PdAu$_2$Zn (space group I$\bar{4}$m2) by BEEF-vdW => wavenumber of the lowest-lying optical phonon at the Brillouin zone centre (negative if imaginary) 84.36 1/cm
Rb2CuAgZn2Se4 (space group C2/m), -0.8% uniaxial strain along [100] by r²SCAN => wavenumber of the lowest-lying optical phonon at the Brillouin zone centre (negative if imaginary) 23.08 1/cm, mean electronic dielectric constant ε$_∞$ 5.027, directionally averaged long-wavelength refractive index 2.242
Al2CO (space group P-4m2), -2% biaxial strain in the (001) plane by GGA-PBEsol => wavenumber of the lowest-lying optical phonon at the Brillouin zone centre (negative if imaginary) 290.3 1/cm, directionally averaged lattice thermal conductivity κ$_L$ at room temperature 58.36 W/mK, κ$_L$ (⊥ c, 300 K) 64.66 W/mK, lattice contribution to the c-axis thermal conductivity at room temperature 45.77 W/mK, orientation-averaged phonon thermal conductivity at room temperature for isotopically pure material 58.49 W/mK
orthorhombic tridymite (SiO$_2$) (space group C222$_1$), [001] axis strained uniaxially by -2% by r²SCAN => wavenumber of the lowest-lying optical phonon at the Brillouin zone centre (negative if imaginary) 52.53 1/cm
zinc-blende CdSe, uniaxial [110] strain of +3%, laterally clamped by optB86b-vdW => wavenumber of the lowest-lying optical phonon at the Brillouin zone centre (negative if imaginary) 153.5 1/cm
CaOF (space group C2/m) by r²SCAN => wavenumber of the lowest-lying optical phonon at the Brillouin zone centre (negative if imaginary) 146.3 1/cm, mean electronic dielectric constant ε$_∞$ 2.575, directionally averaged long-wavelength refractive index 1.605
La$_3$LuLi$_4$O$_4$ (space group I4mm) by r²SCAN => wavenumber of the lowest-lying optical phonon at the Brillouin zone centre (negative if imaginary) -71.56 1/cm
Al$_3$P$_2$As (space group Imm2) by PET-OMAD-S (machine-learned potential) => wavenumber of the lowest-lying optical phonon at the Brillouin zone centre (negative if imaginary) 102.0 1/cm, directionally averaged lattice thermal conductivity κ$_L$ at room temperature 38.96 W/mK, orientation-averaged phonon thermal conductivity at room temperature for isotopically pure material 38.96 W/mK
Ca$_4$AsSe$_2$Cl (space group I4/mmm) by r²SCAN => wavenumber of the lowest-lying optical phonon at the Brillouin zone centre (negative if imaginary) 89.40 1/cm, directionally averaged lattice thermal conductivity κ$_L$ at room temperature 7.550 W/mK, κ$_L$ (⊥ c, 300 K) 8.811 W/mK, lattice contribution to the c-axis thermal conductivity at room temperature 5.029 W/mK, orientation-averaged phonon thermal conductivity at room temperature for isotopically pure material 7.783 W/mK
chalcopyrite ZnSnN$_2$ (space group I$\bar{4}$2d), (001) plane strained biaxially by -1% by PET-MAD-S 1.6 (machine-learned potential) => wavenumber of the lowest-lying optical phonon at the Brillouin zone centre (negative if imaginary) 143.4 1/cm
Ti$_2$TaVGe$_2$ (space group P$\bar{4}$m2) by GGA-PBEsol => wavenumber of the lowest-lying optical phonon at the Brillouin zone centre (negative if imaginary) 111.8 1/cm
La$_3$CoSn (space group Pm$\bar{3}$m), (111) plane strained biaxially by -0.8% by GGA-PBEsol => wavenumber of the lowest-lying optical phonon at the Brillouin zone centre (negative if imaginary) 60.55 1/cm